With r²SCAN, we obtain for an O atom (bonded to 3 In and 1 Ga; 3.47 Å from the defect) at an O vacancy holding two H (charge +2; as one H on metal and a hydroxyl; the missing O was bonded to 1 In, 1 Ga and 1 Zn; nearest metals Zn at 1.9 Å, Ga at 2.0 Å, In at 2.5 Å, Ga at 2.7 Å and Ga at 3.1 Å) in am-InGaZnO<sub>4</sub> (remark: not checked against measurements; a learned potential made the glass; without the cell's charged background, about 0.2 eV higher per unit of positive charge; with the core hole its sign may differ) an initial-state O 1s binding energy relative to the average for oxygen in the defect-free film of 0.33 eV and an initial-state contribution to the O 1s binding energy shift, referenced to the same atom with no defect present of 0.13 eV.